Calculated properties

Task: estimate the HSE06 hybrid DFT result for a substitutional Au atom neighboring interstitial H in diamond cubic elemental silicon (charge 0, spin 1, about Cs symmetry, nucleus: Si with 3 Si at 2.33 to 2.35 Å and 1 Au at 2.48 Å, 2.48 Å from the atom with the most spin, mean of 2 alike) (remark: the ground state is unsure).
Answer: spin-up minus spin-down electron count in the atom's Voronoi cell 0.284 electrons, integrated s spin density inside the atomic PAW sphere 0.016 electrons, p-orbital spin population in the atom's PAW sphere 0.108 electrons and d contribution to the site's PAW-sphere spin magnetisation 0.003 electrons

Task: estimate the r2SCAN meta-GGA result for an O atom (bonded to 1 In, 1 Ga and 1 Zn; to 1 In, 2 Ga and 1 Zn without the defect; 2.63 Å from the defect) at an O vacancy holding one H (charge +1; as H on metal; the missing O was bonded to 1 In, 1 Ga and 1 Zn; nearest metals Zn at 2.0 Å, Ga at 2.0 Å, In at 2.5 Å, Ga at 2.7 Å and Ga at 3.1 Å) in amorphous InGaZnO4 (remark: such values missed their lab check; a learned potential made the glass; the sign means little, as η is near 1).
Answer: C_Q (e²qQ/h) of ¹⁷O -3.53 MHz and EFG asymmetry parameter η 0.92

Task: estimate the r2SCAN+rVV10 result for a slab model of the monoclinic ZrO2 (011) surface (P21/c, free-standing, 5 cation layers) (before adsorption) (remark: not checked against measurements; the k-mesh can miss a band edge).
Answer: electron affinity (EA) from the bulk conduction band minimum, higher-vacuum-level face 2.57 eV and depth of the bulk conduction band minimum below vacuum on the lower-vacuum-level side 2.19 eV

Experimentally, Mo (bcc, Im-3m) has a work function of 4.3 eV (polycrystal).
Task: estimate the RPBE on rescaled PBEsol geometries result for a (734)-oriented surface of molybdenum (space group Im-3m) (stepped surface with (211) terraces, unreconstructed) (remark: not checked against measurements).
Answer: work function 4.0 eV